{"compound": "TiV3O8", "space_group": "P1", "method": "r2SCAN+U", "mean free path at which the normalized cumulative κph reaches 0.5 at 300 K in r²SCAN+U BTE calculations [nm]": 37.9, "4-phonon to total scattering rate ratio τ_4ph⁻¹/τ_tot⁻¹ for heat-carrying modes (phonon BTE, r2SCAN+U, 300 K) [%]": 4.1, "r2SCAN+U lattice thermal conductivity at 300 K for a grain size of 50 nm, normalized to the bulk value [%]": 60}
{"compound": "CmVO4", "space_group": "I4_1/amd", "method": "r2SCAN+U", "mean free path at which the normalized cumulative κph reaches 0.5 at 300 K in r²SCAN+U BTE calculations [nm]": 57.4, "4-phonon to total scattering rate ratio τ_4ph⁻¹/τ_tot⁻¹ for heat-carrying modes (phonon BTE, r2SCAN+U, 300 K) [%]": 6.9}
{"compound": "BaW2O6", "space_group": "C2/m", "method": "r2SCAN+U", "mean free path at which the normalized cumulative κph reaches 0.5 at 300 K in r²SCAN+U BTE calculations [nm]": 12.7, "4-phonon to total scattering rate ratio τ_4ph⁻¹/τ_tot⁻¹ for heat-carrying modes (phonon BTE, r2SCAN+U, 300 K) [%]": 7.7}
{"compound": "Cu2NiO3", "space_group": "Pmmn", "method": "r2SCAN+U", "mean free path at which the normalized cumulative κph reaches 0.5 at 300 K in r²SCAN+U BTE calculations [nm]": 107.4, "4-phonon to total scattering rate ratio τ_4ph⁻¹/τ_tot⁻¹ for heat-carrying modes (phonon BTE, r2SCAN+U, 300 K) [%]": 6.9, "r2SCAN+U isotope effect P = κ_pure/κ_nat − 1 on the lattice thermal conductivity at 300 K [%]": 1.9}
{"compound": "CaCuPt2O6", "space_group": "C2/m", "method": "r2SCAN+U", "mean free path at which the normalized cumulative κph reaches 0.5 at 300 K in r²SCAN+U BTE calculations [nm]": 54.8, "4-phonon to total scattering rate ratio τ_4ph⁻¹/τ_tot⁻¹ for heat-carrying modes (phonon BTE, r2SCAN+U, 300 K) [%]": 4.0}
{"compound": "Mg3VO4", "space_group": "R-3m", "method": "r2SCAN+U", "mean free path at which the normalized cumulative κph reaches 0.5 at 300 K in r²SCAN+U BTE calculations [nm]": 24.4, "4-phonon to total scattering rate ratio τ_4ph⁻¹/τ_tot⁻¹ for heat-carrying modes (phonon BTE, r2SCAN+U, 300 K) [%]": 8.5}
{"compound": "Ni9O14", "space_group": "R3", "method": "r2SCAN+U", "mean free path at which the normalized cumulative κph reaches 0.5 at 300 K in r²SCAN+U BTE calculations [nm]": 107.4, "4-phonon to total scattering rate ratio τ_4ph⁻¹/τ_tot⁻¹ for heat-carrying modes (phonon BTE, r2SCAN+U, 300 K) [%]": 2.1}
{"compound": "InCr(BO3)2", "space_group": "R-3", "method": "r2SCAN+U", "mean free path at which the normalized cumulative κph reaches 0.5 at 300 K in r²SCAN+U BTE calculations [nm]": 104.9, "4-phonon to total scattering rate ratio τ_4ph⁻¹/τ_tot⁻¹ for heat-carrying modes (phonon BTE, r2SCAN+U, 300 K) [%]": 3.1}
{"compound": "Y6Cu11O24", "space_group": "P-1", "method": "r2SCAN+U", "mean free path at which the normalized cumulative κph reaches 0.5 at 300 K in r²SCAN+U BTE calculations [nm]": 88.6, "4-phonon to total scattering rate ratio τ_4ph⁻¹/τ_tot⁻¹ for heat-carrying modes (phonon BTE, r2SCAN+U, 300 K) [%]": 3.0}
{"compound": "Li2Mn2OF6", "space_group": "P-1", "method": "r2SCAN+U", "mean free path at which the normalized cumulative κph reaches 0.5 at 300 K in r²SCAN+U BTE calculations [nm]": 11.5, "4-phonon to total scattering rate ratio τ_4ph⁻¹/τ_tot⁻¹ for heat-carrying modes (phonon BTE, r2SCAN+U, 300 K) [%]": 14.6}
{"compound": "Sr(VO)2(PO4)2", "space_group": "Fdd2", "method": "r2SCAN+U", "mean free path at which the normalized cumulative κph reaches 0.5 at 300 K in r²SCAN+U BTE calculations [nm]": 34.3, "4-phonon to total scattering rate ratio τ_4ph⁻¹/τ_tot⁻¹ for heat-carrying modes (phonon BTE, r2SCAN+U, 300 K) [%]": 6.8}
{"compound": "CaVO2", "space_group": "R-3m", "method": "r2SCAN+U", "mean free path at which the normalized cumulative κph reaches 0.5 at 300 K in r²SCAN+U BTE calculations [nm]": 50.5, "4-phonon to total scattering rate ratio τ_4ph⁻¹/τ_tot⁻¹ for heat-carrying modes (phonon BTE, r2SCAN+U, 300 K) [%]": 5.3}
{"compound": "Nd4NiMn3O12", "space_group": "P-1", "method": "r2SCAN+U", "mean free path at which the normalized cumulative κph reaches 0.5 at 300 K in r²SCAN+U BTE calculations [nm]": 51.1, "4-phonon to total scattering rate ratio τ_4ph⁻¹/τ_tot⁻¹ for heat-carrying modes (phonon BTE, r2SCAN+U, 300 K) [%]": 3.3}
{"compound": "Cu5V2O8", "space_group": "P2_1/c", "method": "r2SCAN+U", "mean free path at which the normalized cumulative κph reaches 0.5 at 300 K in r²SCAN+U BTE calculations [nm]": 25.2, "4-phonon to total scattering rate ratio τ_4ph⁻¹/τ_tot⁻¹ for heat-carrying modes (phonon BTE, r2SCAN+U, 300 K) [%]": 17.8}
{"compound": "BaZnMoF7", "space_group": "P21/c", "method": "r2SCAN+U", "mean free path at which the normalized cumulative κph reaches 0.5 at 300 K in r²SCAN+U BTE calculations [nm]": 14.9, "4-phonon to total scattering rate ratio τ_4ph⁻¹/τ_tot⁻¹ for heat-carrying modes (phonon BTE, r2SCAN+U, 300 K) [%]": 9.9}
{"compound": "FeB4O7", "space_group": "Cmcm", "method": "r2SCAN+U", "mean free path at which the normalized cumulative κph reaches 0.5 at 300 K in r²SCAN+U BTE calculations [nm]": 29.2, "4-phonon to total scattering rate ratio τ_4ph⁻¹/τ_tot⁻¹ for heat-carrying modes (phonon BTE, r2SCAN+U, 300 K) [%]": 5.9}
{"compound": "BaCuAs2O7", "space_group": "P2_1/c", "method": "r2SCAN+U", "mean free path at which the normalized cumulative κph reaches 0.5 at 300 K in r²SCAN+U BTE calculations [nm]": 30.0, "4-phonon to total scattering rate ratio τ_4ph⁻¹/τ_tot⁻¹ for heat-carrying modes (phonon BTE, r2SCAN+U, 300 K) [%]": 8.0}
{"compound": "perovskite CuSeO3", "space_group": "Pnma", "method": "r2SCAN+U", "mean free path at which the normalized cumulative κph reaches 0.5 at 300 K in r²SCAN+U BTE calculations [nm]": 21.9, "4-phonon to total scattering rate ratio τ_4ph⁻¹/τ_tot⁻¹ for heat-carrying modes (phonon BTE, r2SCAN+U, 300 K) [%]": 8.0}
{"compound": "spinel Cu2GeO4", "space_group": "I41/amd", "method": "r2SCAN+U", "mean free path at which the normalized cumulative κph reaches 0.5 at 300 K in r²SCAN+U BTE calculations [nm]": 69.6, "4-phonon to total scattering rate ratio τ_4ph⁻¹/τ_tot⁻¹ for heat-carrying modes (phonon BTE, r2SCAN+U, 300 K) [%]": 11.3}
{"compound": "MnPdPt2O6", "space_group": "R3", "method": "r2SCAN+U", "mean free path at which the normalized cumulative κph reaches 0.5 at 300 K in r²SCAN+U BTE calculations [nm]": 84.1, "4-phonon to total scattering rate ratio τ_4ph⁻¹/τ_tot⁻¹ for heat-carrying modes (phonon BTE, r2SCAN+U, 300 K) [%]": 5.5}
{"compound": "V2SiO5", "space_group": "Fddd", "method": "r2SCAN+U", "mean free path at which the normalized cumulative κph reaches 0.5 at 300 K in r²SCAN+U BTE calculations [nm]": 19.4, "4-phonon to total scattering rate ratio τ_4ph⁻¹/τ_tot⁻¹ for heat-carrying modes (phonon BTE, r2SCAN+U, 300 K) [%]": 6.9}
{"compound": "TaVO4", "space_group": "I4_1md", "method": "r2SCAN+U", "mean free path at which the normalized cumulative κph reaches 0.5 at 300 K in r²SCAN+U BTE calculations [nm]": 57.0, "4-phonon to total scattering rate ratio τ_4ph⁻¹/τ_tot⁻¹ for heat-carrying modes (phonon BTE, r2SCAN+U, 300 K) [%]": 5.8, "r2SCAN+U isotope effect P = κ_pure/κ_nat − 1 on the lattice thermal conductivity at 300 K [%]": 0}
{"compound": "CdZn3Ni4Pd2Pt2O16", "space_group": "C2", "method": "r2SCAN+U", "mean free path at which the normalized cumulative κph reaches 0.5 at 300 K in r²SCAN+U BTE calculations [nm]": 236.8, "4-phonon to total scattering rate ratio τ_4ph⁻¹/τ_tot⁻¹ for heat-carrying modes (phonon BTE, r2SCAN+U, 300 K) [%]": 3.5, "r2SCAN+U lattice thermal conductivity at 300 K for a grain size of 50 nm, normalized to the bulk value [%]": 26}